DFT results

When the recoil ejection of SiO from the surface of Si0.5Ge0.5(100)-(2×1) with one H on each dimer atom, then O added at 6.5 per nm² (kick along the outward normal to the group SiO as a whole with ligands that it shared with its neighbours, which has 2 Si-Si, 1 Si-Ge and 1 O-Si bonds to the surface and whose Si lies 3.56 Å below the highest atom, 1.22 nm² cell at 0 K, one trajectory after a recoil of 11.18 eV) is calculated with r2SCAN molecular dynamics, the m(SiO) within the atomic spheres at t = 7.82 fs is 0.00 μB, the m(SiO) within the atomic spheres at t = 16.11 fs is 0.00 μB, the m(SiO) within the atomic spheres at t = 26.53 fs is 0.00 μB, the m(SiO) within the atomic spheres at t = 40.03 fs is 0.07 μB, the m(SiO) within the atomic spheres at t = 55.03 fs is 0.10 μB and the m(SiO) within the atomic spheres at t = 71.53 fs is 0.00 μB.